Simulation summary

dhcp cobalt metal(0001) surface, 6.1 Å thin film
functional: DFT (PBE)
mean distance to the closest neighbouring atom: 2.444 Å
extent of the slab's atomic coordinates along the surface normal: 3.954 Å
shortest interatomic contact: 2.444 Å

TaHfC2(110) surface (No. 123), 4.5 Å thin film
functional: DFT-LDA
average DOS within approximately ±0.2 eV of the Fermi level: 0.282 states/eV per atom

NiTiSi2, thin (100)-oriented layer, approximately 8 Å thick, indexed in the unit cell of the ordered structure
functional: DFT (PBEsol)
average DOS within approximately ±0.2 eV of the Fermi level: 0.454 states/eV per atom

cubic cobalt monogermanide, substitutional palladium on the cobalt site, 1/16 substitution
functional: DFT (PBE)
lattice parameter a: 4.666 Å
⟨d⟩ from the doped site to its 13 NNs: 2.720 Å
lattice volume change on a per-atom basis: 1.766 %

monoclinic gallium sesquioxide(100) surface, 6.0 Å thin film
functional: revPBE+D3(BJ)
remark: doubtful: it includes the strain energy of another functional's geometry
E_surf: 0.77 J/m^2

Ni4Fe(100) surface (No. 12), 3.6 Å thin film
functional: MACE-MPA-0 (machine-learned potential)
E_surf: 2.26 J/m^2

SnSi2Ge3(11-20) surface (No. 156), 8.1-Å-thick slab passivated with hydrogen
functional: PET-OMat-S (machine-learned potential)
E_surf with the bulk solid and H2 molecules as reference states: 0.128 J/m^2

monoclinic indium(II) selenide, 2D slab, 2 ML
functional: DFT-LDA
ionisation energy: 5.53 eV

ordered WS0.25Se1.75 (No. 156), substitutional indium on the tungsten site (site 1 of 4), 1/12 substitution
functional: PBE+D3(BJ)
substitution energy E_sub: 4.05 eV

Ga2AlAs3(010) surface (No. 36), 3.5 Å thin film
functional: r2SCAN meta-GGA
CBM depth below vacuum: 3.24 eV

ordered Ga0.8Al0.2As (No. 8)
functional: PBE0@PBE
calculated energy band gap: 1.68 eV
observed: Ga0.8Al0.2As (alloy, F-43m): band gap = 1.7 eV (film, host layers of quantum well solar cell)

VScTe10 (No. 38), 2D slab, 1-layer
functional: PBE+D3(BJ)
mean distance to the closest neighbouring atom: 2.824 Å
thickness d from the bottommost to the topmost atom: 5.187 Å
lattice parameter a: 3.848 Å
lattice constant b: 13.46 Å